First-principles data

F diffusion along the Σ11 (113)[1-10] symmetric tilt grain boundary in bcc Mo by RPBE (remark: the same calculation in r2SCAN missed its lab check) -> segregation energy referenced to the solute's lowest-energy site in bulk Mo (negative values favor segregation) -2.47 eV